First-principles data

Compound  Symmetry  System  Functional  Remark  Total spin population on the Ge atoms [electrons]  Total spin population on the O atoms [electrons]  Total spin population on the Tc atoms [electrons]
rutile GeO2  P4_2/mnm, No. 136  Tc substitutional on Ge, charge state +1, spin S = 1, roughly C2h local symmetry  hybrid DFT (HSE06)  the ground state is unsure  0.06  0.37  1.57